Calculated properties

RbCr3F9 [P6/mmm] was studied in r²SCAN+U, where its spectral reflectance R(λ) at 450 nm equals 3 %, its spectral reflectance R(λ) at 550 nm equals 24 %, its spectral reflectance R(λ) at 633 nm equals 31 % and its spectral reflectance R(λ) at 650 nm equals 31 %.
PrZr2F11 [Ibam] was studied in r²SCAN, where its elastic modulus c44 equals 43.4 GPa, its elastic modulus c55 equals 52.1 GPa and its elastic modulus c66 equals 63.9 GPa.
Bi2MnPdO6 [R3] was studied in r²SCAN+U, where its rigidity modulus equals 45.3 GPa, its Young's modulus (Y) equals 119 GPa, its Poisson's ratio σ equals 0.32, its mass density equals 8.69 g/cm^3, its modulus of hydrostatic compression equals 104 GPa and its universal anisotropy equals 0.41.
Within r²SCAN, ScPdPtGa [F-43m] is found to have an unscreened Drude plasma energy of 5.95 eV, an energy of the lowest-lying plasmon of 13.14 eV, a −Re(ε)/Im(ε) at a wavelength of 633 nm of 0.76, an opaque-surface solar absorptance α_sol of 38 %, a visible transmittance T_vis at a film thickness of 10 nm of 50 % and a mean interband ε″ (800–2500 nm) of 32.
Within r²SCAN, Sr2Pt(OH)8 [P2_1/c] is found to have a Pugh's ratio B/G of 1.93, a longitudinal sound velocity of 4.65 km s⁻¹, a S-wave velocity VS of 2.57 km s⁻¹, an average acoustic velocity of 2.87 km s⁻¹, a Debye temp. of 403 K and a lower limit of lattice thermal conductivity of 1.2 W/m-K.
CaCu3S3 [R-3] was studied in r²SCAN, where its rigidity modulus equals 30.1 GPa, its Young's modulus (Y) equals 79.1 GPa, its Poisson's ratio σ equals 0.31, its mass density equals 4.34 g/cm^3, its modulus of hydrostatic compression equals 69.9 GPa and its universal anisotropy equals 0.43.
Within r²SCAN+U, Sr3CoPtO6 [C2/c] is found to have a Co 3d electron count per atom (filled states) of 7.2, a normalized first moment of the occupied Co 3d projected density of states about the VBM of -3.11 eV, a Pt 5d electron count per atom (filled states) of 7.6, a normalized first moment of the occupied Pt 5d projected density of states about the VBM of -3.91 eV, an O 2p electron count per atom (filled states) of 5.2 and a normalized first moment of the occupied O 2p projected density of states about the VBM of -2.87 eV.
Within r²SCAN+rVV10, C15H16N2O [Cc] is found to have an oxygen electric field gradient (Vzz) of -13.5 ×10²¹ V/m², an electric field gradient asymmetry η at the oxygen nucleus of 0.50, an absolute value of the nuclear quadrupole coupling constant of oxygen of 8.34 MHz and a maximum oxygen nuclear quadrupole resonance (NQR) frequency of 2.40 MHz.
Rh2Zn5 [R-3m] was studied in r²SCAN, where its g(EF) equals 0.20 per eV per atom.
Al(NH3)2Br3 [C2/m] was studied in r²SCAN+rVV10, where its energy above the convex hull equals 15 meV atom⁻¹, its cohesive energy (E_coh) equals 3.45 eV per atom and its mass density equals 3.01 g/cm^3.
Within HSE06, Rb2PrCl5 [Pnma] (remark: 4f levels left out) is found to have a calculated energy band gap of 6.16 eV.
Within r²SCAN, Zr3Cu2Zn [P4/mmm] is found to have an imaginary part of the dielectric constant due to interband transitions at 3 eV of 12 and an imaginary part of the dielectric constant due to interband transitions at 5 eV of 9.3.